crystal  symmetry  theory  volume [Å³/atom]
K₃Ag₂CrTe₃  P4/nmm, no. 129  r²SCAN  30.2